Calculated properties

α-cristobalite SiO2(101) surface with 4.9 single silanol groups/nm², reaction O-SiH(OH)2* + H2O → O-Si(OH)3* + H2 (co-reactant's ligand exchange; following O-H* + SiH(NMe2)3 → O-SiH(NMe2)2* + HNMe2 and then O-SiH(NMe2)2* + H2O → O-SiH(NMe2)(OH)* + HNMe2 and then O-SiH(NMe2)(OH)* + H2O → O-SiH(OH)2* + HNMe2; the grafted Si is bonded to one O of the surface), 1.63 nm² supercell; transition-state theory on HSE06-D3(BJ)//r2SCAN+rVV10 (remark: r2SCAN+rVV10 missed its lab check on barriers; a higher saddle may lie on the way); log10 of the pseudo-first-order rate constant (s⁻¹) for reaction of a free site with the gas at 1 Torr and 100 °C -12.2; log10 of the pseudo-first-order rate constant (s⁻¹) for reaction of a free site with the gas at 1 Torr and 200 °C -9.2; log10 of the pseudo-first-order rate constant (s⁻¹) for reaction of a free site with the gas at 1 Torr and 300 °C -7.2; log10 of the pseudo-first-order rate constant (s⁻¹) for reaction of a free site with the gas at 1 Torr and 400 °C -5.8; log10 of the first-order rate constant in s⁻¹ for barrier crossing from the adsorbed state at 100 °C -10.4; log10 of the first-order rate constant in s⁻¹ for barrier crossing from the adsorbed state at 200 °C -5.6